| compound | functional | remark | E_TS (through-sheet penetration, free atom = 0) [eV] | energy change from an adatom on the pristine sheet to the transition state for crossing the sheet [eV] |
|---|---|---|---|---|
| 1T-SnS2 monolayer, free-standing, with one top-side S point vacancy and one Mo atom | HSE06+rVV10 on r2SCAN+rVV10 geometries | the same calculation in r2SCAN+rVV10 missed its lab check; may not be converged | -3.63 | -0.10 |
| one Zr atom on suspended single-layer h-BN with a 21.8° tilt GB made of 5-7 rings, N-N bonded | RPBE on r2SCAN+rVV10 geometries | the same calculation in r2SCAN+rVV10 missed its lab check; the highest hop lies on one face, not in the crossing | -0.03 | 0.43 |